Computed values

Compound & Space group & System & Theory & Remark & CBM effective mass [m₀] \\
\hline
ZnRbI$_{3}$ & C2/m & - & DFT-r2SCAN & - & 0.39 \\
AgCdGaTe3 & Cm & - & HISS+SOC & - & 0.10 \\
Au$_{2}$RbCsO$_{2}$ & Immm & - & optB88-vdW & doubtful & 0.47 \\
NbTaBiAlO$_{8}$ & P2 & - & DFT-r2SCAN & - & 1.63 \\
Sr2CaIn2As4 & C2/m & - & mTASK & - & 0.29 \\
CdPb$_{2}$S$_{2}$Se & P1 & - & DFT-r2SCAN & - & 0.26 \\
Ge2PtS2Te2 & C2/m & sheet, 1 layer & rVV10 & - & 0.27 \\
At$_{2}$Br & C2 & - & HSE06+D3(BJ) & - & 0.63 \\
CdZn$_{2}$MgO$_{4}$ & Pmmm & - & MS-B86bl & - & 0.18 \\
BaSbO3 & C2/m & - & DFT (LDA) & doubtful & 0.27 \\
BeMgC & F-43m & - & WC & - & 0.28 \\
Bi$_{6}$Se$_{4}$S$_{2}$Te$_{3}$ & Cm & - & rev-vdW-DF2 & - & 0.17 \\
SrAu2SnS4 & I222 & - & BEEF-vdW & - & 0.52 \\
BiGa$_{2}$Ir$_{4}$Nb$_{4}$Sb & I-4 & - & DFT-PBEsol & doubtful & 0.24 \\
InSb$_{2}$S$_{4}$F & C2/m & - & DFT (LDA) & - & 0.31 \\
CdAt$_{2}$ & R-3m & 2D sheet, 1L & TASK & - & 0.46 \\
strontium orthosilicate (Sr$_{2}$SiO$_{4}$) & I4/mmm & - & DFT-r2SCAN & - & 0.54 \\
LiNbO3-type magnesium titanate & - & - & vdW-DF3-opt1 & - & 1.85 \\
GaAlBe$_{2}$Si$_{2}$N$_{6}$ & P1 & - & DFT-r2SCAN & - & 0.38 \\
In$_{3}$YLa$_{2}$Se$_{6}$ & C2/m & - & DFT-PBEsol & - & 0.68 \\
Bi$_{2}$Sr$_{2}$Ba & P-3m1 & - & DFT (LDA) & - & 0.38 \\
SnLiRbCl$_{6}$ & P312 & - & DFT-PBEsol & - & 0.96 \\
BaBi2O6 & P-31m & - & r2SCAN+D4 & - & 0.46 \\
K$_{5}$CsS$_{6}$ & Amm2 & - & TPSS & - & 0.53 \\